crystal, symmetry, system, measured, method, result
rutile SnO2, "P4_2/mnm, #136", +1.2% shear strain between [001] and [100], "unstrained SnO2 (tetragonal, P42/mnm): band gap 3.6 eV", GW (G0W0@PBE), calculated Eg 2.28 eV
Si9C, "Cm, #8", on the lattice of Ge9C, -, PBEsol, average nearest-neighbor distance 2.262 Å; average distance from the Si site to the atoms in its nearest-neighbour shell 2.387 Å
CrSi2 (chromium silicide), "P6_422, #181", +2.4% uniaxial strain along [0001], "unstrained CrSi2 (C40, P6222): hole mass 5 m_e (density-of-states, approximate)", PBEsol, orientationally averaged effective hole mass (harmonic average) 1.109 m_e; E(ε) − E(0) 7.572 meV/atom; uniaxial normal stress (compression negative) 8.494 GPa
HfS2 (hafnium sulfide), "P2_1/c, #14", -, -, optB86b-vdW, calculated minimum direct band gap 1.173 eV